Computed values

compound  symmetry  theory  calculated maximum gap around the Fermi energy [eV]  calculated HOMO-LUMO energy gap ΔE<sub>HL</sub> [eV]
monoclinic O<sub>5</sub>SnW  C2, #5  DFT-HSE06  3.810  3.810